{"compound": "clean Ir(111) surface", "system": "HfCl4 adsorbed on a full inhibitor layer of (dimethylamino)trimethylsilane (bound by SiMe3(NMe2) → SiC5H14N* + ½ H2; 1.9 per nm²), 1.59 nm² supercell", "method": "r2SCAN+rVV10", "remark": "the inhibitors move aside, over an unknown barrier", "shortest distance from the molecule's Cl to the surface's Ir [Å]": 2.45, "shortest distance from the molecule's Hf to the surface's Ir [Å]": 2.69, "height of the precursor's Hf above the undisturbed layer's top heavy atom [Å]": -2.6, "net Bader charge of the adsorbed molecule [e]": -0.22}